Computed values

## Nb<sub>2</sub>TaB<sub>4</sub> [Immm], (121) slab
r2SCAN meta-GGA results
surface energy: 2.8 J/m2

## H7Si14C14O3 [R-3]
r2SCAN meta-GGA results
shear modulus: 54 GPa
Young's modulus: 128 GPa